Computed values

With CHGNet 0.3.0 (machine-learned potential), we obtain for MgS2Zn in P3m1 (2/2 superlattice) a shear modulus (Hill average) of 12.89 GPa, a Young's modulus (Hill average) of 35.99 GPa, a Poisson's ratio (Hill average) of 0.396, a longitudinal speed of sound in a polycrystal of 5.037 km/s, a transverse speed of sound in a polycrystal of 2.091 km/s and an elastic Debye temperature of 252.7 K.

Calculations on SrMgO4 in C2 with TASK yield a hole mass (harmonic mean over directions) of 1.998 m_e.

Calculations on Hf2C in P-3m1 with LDA yield a density of states within about 0.4 eV of the Fermi level of 0.737 states/eV per atom.

With r2SCAN, we obtain for sphalerite (SZn) a mean electron effective mass of 0.19 m_e. In the lab, it shows an electron mass of 0.3 m_e (zincblende, 298 K).

With PET-OMat-S (machine-learned potential), we obtain for Al2BPSb2 in Imm2 a bulk modulus of 67 GPa.

With PET-MAD-S 1.6 (machine-learned potential), we obtain for Cd3S2Te4Zn3 in Pm a volume of 28.4 Å³/atom.

With PBEsol, we obtain for CoMo2Rh in Pmmn a formation energy of -0.09 eV/atom.

With BEEF-vdW, we obtain for CoCu2NbNiTi in P3m1 (1/1 superlattice) a volume of 13.3 Å³/atom.

With r2SCAN, we obtain for CeSnO4 in R-3m (1 + 1 superlattice) a bulk modulus of 203 GPa.

Calculations on Co4NiPt in Pmn21 (2/2 superlattice) with EAM (force field) yield an elastic Debye temperature of 331.4 K.

Calculations on rock salt ClK with r²SCAN+D4 yield a highest zone-centre vibration of the computed cell of 148.7 cm⁻¹.

With PBEsol, we obtain for Ba2CuLiO4 in P4/mmm (remark: doubtful: the gap is so narrow that the bands may be inverted) a hole mass (harmonic mean over directions) of 1.096 m_e.